Compound & Space group & Case & Theory & Remark & net spin magnetic moment per cell [μ_B] & Highest spin moment of any atom [μ_B] \\
\hline
LiFeSn2O6 & C2/c & Cd substituting for Fe, 1 in 4 & vdW-DF-cx & not the ground state & 14 & 3.917 \\
alpha-Ga₂O₃ & R3̄c & gold at the gallium position (Au_Ga), 1 of 16 replaced & r2SCAN+D3(BJ)-ATM & - & 2 & 0.906 \\
Y2CI2 & R-3m & neutral C vacancy, 35-atom cell & rVV10 & doubtful & 0.226 & 0.009 \\
In3Al3As5Sb & P3m1 & neutral As vacancy (site 3 of 5), 36-atom cell & DFT-PBEsol & doubtful: the moment doesn't fit the electron count, so bands are partly filled on this k-mesh & 0.810 & 0.078 \\
cinnabar HgTe & - & vanadium at the mercury position, 1 of 12 replaced & DFT-r2SCAN & - & 3 & 2.698 \\
VTa₂O₆ & P4₂/mnm & lithium at the vanadium position (Li_V), 1 of 4 replaced & WC & not the ground state & 8 & 2.192 \\
Al₄Ga₂InP₇ & Imm2 & neutral gallium-on-phosphorus antisite defect (Ga_P) (site 2 of 7), cell size N_atoms = 28 & DFT-PBEsol & doubtful: the moment doesn't fit the electron count, so bands are partly filled on this k-mesh & 0.999 & 0.171 \\
scheelite-type MoCaO₄ & I4₁/a & iridium at the calcium position (Ir_Ca), 1 of 8 replaced & TASK & - & 3.017 & 2.569 \\
Hf3ZrS7Se & P3m1 & I substituting for S (site 1 of 7), 1 in 28 & vdW-DF & doubtful & 0.014 & 0.003 \\
WNiO₄ & P2/c & titanium at the tungsten position (Ti_W), 1 of 4 replaced & DFT-r2SCAN & not the ground state & 6 & 1.522 \\
Hf₃La₂O₉ & I23 & indium at the hafnium position (In_Hf), 1 of 6 replaced & vdW-DF-cx & - & 1 & 0.416 \\
LiNbO3-type TiMgO₃ & R3c & barium at the titanium position (Ba_Ti), 1 of 14 replaced & DFT-PBEsol & - & 2 & 0.340 \\